DFT results

crystal	case	theory	remark	result
SiMe3(OMe) adsorbed on Si(111), with one H on each top Si atom	not dissociated, surface concentration 0.87E14 cm-2	RPA+rSE@PBEsol//r2SCAN+rVV10	not checked against measurements	adsorption energy E_ads (negative = exothermic) -0.30 eV
N₂/Ru(0001) precovered with p-cymene at a density of 0.6 nm⁻²	1.59 nm² cell, cymene: p-cymene	r2SCAN+rVV10//rev-vdW-DF2	the same calculation in rev-vdW-DF2 missed its lab check on clean surfaces	E_ads (negative if bound) -0.84 eV
CF₂ on a (2×2)-O overlayer at fcc hollows on Pt(111), θ_O = 1/4 ML	not dissociated, surface concentration 0.94E14 cm-2	rev-vdW-DF2	not checked against measurements; at best metastable, as a reacted form is lower in r2SCAN+rVV10; a bond of the surface opens	adsorption energy E_ads (negative = exothermic) -3.10 eV
HI adsorbed on the I-precovered Al-terminated θ-CuAl₂(001) surface (6.8 I atoms/nm²)	simulation cell of 1.46 nm² in the surface plane	RPBE//rev-vdW-DF2	the same calculation in rev-vdW-DF2 missed its lab check on clean surfaces	E_ads (negative if bound) 0.09 eV
SiCl4 adsorbed on Si-terminated CoSi2(111) precovered with 2.7 Me-amd per nm²	1.49 nm² cell, Me-amd: N,N'-dimethylacetamidinate	r2SCAN+rVV10//rev-vdW-DF2	the same calculation in rev-vdW-DF2 missed its lab check on clean surfaces; the layer has a lower arrangement that the search missed	E_ads (negative if bound) -0.60 eV
Rh(Me-amd)(CO)2 adsorbed on Rh(111) precovered with 10.2 Si per nm²	1.57 nm² cell, Me-amd: N,N'-dimethylacetamidinate	rev-vdW-DF2	this method missed its lab check on clean surfaces; the surface itself rearranges	E_ads (negative if bound) -3.46 eV
Si₂H₆/hydroxylated m-HfO₂(001), bridging OH density 7.6 nm⁻²	not dissociated, surface concentration 0.95E14 cm-2	rev-vdW-DF2//r2SCAN+rVV10	not checked against measurements	adsorption energy E_ads (negative = exothermic) -0.41 eV
CoCp(CO)2 adsorbed on hydroxylated wurtzite ZnO(10-10), with 3.0 terminal OH, 3.0 bridging OH and 3.0 H2O per nm²	not dissociated, surface concentration 0.75E14 cm-2	rev-vdW-DF2//r2SCAN+rVV10	not checked against measurements	adsorption energy E_ads (negative = exothermic) -0.52 eV